Simulation summary

ZrSnO4 (P2/c) | PBE0 | calculated direct gap Eg^dir 6.23 eV | bandgap calculated with spin–orbit coupling (SOC) 6.07 eV | volumetric mass density 6.25 g/cm³ | energy above the convex hull of competing phases 37 meV per atom
NaMgScWO6 (P21) | hybrid DFT (HSE06) | calculated direct gap Eg^dir 5.16 eV
LuMoO4 (C2/c) | hybrid DFT (HSE06) | calculated direct gap Eg^dir 1.69 eV
CaBi2Te4 (R-3m) | hybrid DFT (HSE06) | calculated direct gap Eg^dir 1.09 eV